{"formula": "AuCuAl", "sg": "F-43m", "xc": "DFT-r2SCAN", "D(E) averaged from about 0.2 eV below to about 0.2 eV above EF [states/eV per atom]": 0.347, "average band velocity magnitude at EF [10⁵ m/s]": 12.12, "C11 [GPa]": 127.7, "C12 [GPa]": 114.1, "C44 [GPa]": -0.41, "unscreened plasma energy averaged over polarisation directions [eV]": 9.167}
{"formula": "hcp Y", "sg": "P63/mmc", "case": "+1.5% biaxial strain in the (0001) plane, other dimensions held", "xc": "AM05", "D(E) averaged from about 0.2 eV below to about 0.2 eV above EF [states/eV per atom]": 1.925, "average band velocity magnitude at EF [10⁵ m/s]": 2.683, "total energy per atom referenced to zero strain [meV per atom]": 4.155, "mean biaxial stress (tension positive) [GPa]": 1.467}
{"formula": "sodium zinc antimonide", "sg": "P4/nmm, no. 129", "case": "+2% (001) biaxial strain", "xc": "DFT (LDA)", "D(E) averaged from about 0.2 eV below to about 0.2 eV above EF [states/eV per atom]": 0.110}
{"formula": "Ti2YN", "sg": "P63/mmc", "case": "on the lattice of Ti2InN", "xc": "DFT (LDA)", "D(E) averaged from about 0.2 eV below to about 0.2 eV above EF [states/eV per atom]": 1.043}
{"formula": "Al1 Ir1 Ti1 W1", "sg": "F-43m, no. 216", "xc": "optB88-vdW", "D(E) averaged from about 0.2 eV below to about 0.2 eV above EF [states/eV per atom]": 1.077, "average band velocity magnitude at EF [10⁵ m/s]": 3.137}
{"formula": "L12 Pt3Sn", "case": "pressure: 2 GPa", "xc": "DFT-PBE", "D(E) averaged from about 0.2 eV below to about 0.2 eV above EF [states/eV per atom]": 0.298, "average band velocity magnitude at EF [10⁵ m/s]": 2.994}
{"formula": "Ag", "sg": "Fm-3m", "xc": "DFT-r2SCAN", "D(E) averaged from about 0.2 eV below to about 0.2 eV above EF [states/eV per atom]": 0.258, "average band velocity magnitude at EF [10⁵ m/s]": 14.71}
{"formula": "ZrRuNiSi2", "sg": "I-4m2", "xc": "DFT-r2SCAN", "D(E) averaged from about 0.2 eV below to about 0.2 eV above EF [states/eV per atom]": 0.442}
{"formula": "Ir1 Ni1 Ru2", "sg": "P3m1, no. 156", "xc": "DFT-r2SCAN", "D(E) averaged from about 0.2 eV below to about 0.2 eV above EF [states/eV per atom]": 0.950, "average band velocity magnitude at EF [10⁵ m/s]": 4.125, "unscreened plasma energy averaged over polarisation directions [eV]": 6.842, "intraband plasma frequency ωp (E ∥ ab) [eV]": 7.108, "Drude plasma energy ħω_p along the c axis [eV]": 6.278, "⟨ρλ⟩ (orientational average) [10⁻¹⁶ Ω m²]": 5.991}
{"formula": "Hf1 Pt1 Ru1 Si2", "sg": "I-4m2, no. 119", "xc": "DFT-PBE", "D(E) averaged from about 0.2 eV below to about 0.2 eV above EF [states/eV per atom]": 0.364}
{"formula": "Cu1 Sc1 Sn1", "sg": "F-43m, no. 216", "xc": "DFT (LDA)", "D(E) averaged from about 0.2 eV below to about 0.2 eV above EF [states/eV per atom]": 0.158, "average band velocity magnitude at EF [10⁵ m/s]": 3.822, "GH [GPa]": 63.93, "Young's modulus (Voigt–Reuss–Hill average) [GPa]": 159.6, "C11 [GPa]": 189.2, "C12 [GPa]": 63.83}
{"formula": "Ti2CGe MAX phase", "xc": "DFT-PBEsol", "D(E) averaged from about 0.2 eV below to about 0.2 eV above EF [states/eV per atom]": 0.389}
{"formula": "AlB2-type hafnium diboride", "xc": "SCAN", "D(E) averaged from about 0.2 eV below to about 0.2 eV above EF [states/eV per atom]": 0.095}
{"formula": "body-centered cubic elemental potassium", "case": "-2% uniaxial deformation along [110]", "xc": "DFT-r2SCAN", "D(E) averaged from about 0.2 eV below to about 0.2 eV above EF [states/eV per atom]": 0.710, "average band velocity magnitude at EF [10⁵ m/s]": 8.913, "unscreened plasma energy averaged over polarisation directions [eV]": 4.239, "⟨ρλ⟩ (orientational average) [10⁻¹⁶ Ω m²]": 22.93, "total energy per atom referenced to zero strain [meV per atom]": -1.562, "stress along the uniaxial loading direction (positive for tension) [GPa]": 0.068, "measured": "unstrained K (Im-3m): plasma energy 3.84 eV (300 K, extrapolated from infrared, Drude fit from infrared)"}
{"formula": "Ti2CuAl", "sg": "P4/mmm", "xc": "PW91", "D(E) averaged from about 0.2 eV below to about 0.2 eV above EF [states/eV per atom]": 1.156, "average band velocity magnitude at EF [10⁵ m/s]": 2.958}
{"formula": "C2 Nb1 Ta1", "sg": "P4/mmm, no. 123", "xc": "DFT-PBEsol", "D(E) averaged from about 0.2 eV below to about 0.2 eV above EF [states/eV per atom]": 0.335, "average band velocity magnitude at EF [10⁵ m/s]": 8.669, "GH [GPa]": 242.8, "Young's modulus (Voigt–Reuss–Hill average) [GPa]": 586.2, "C11 [GPa]": 637.9, "C12 [GPa]": 249.0}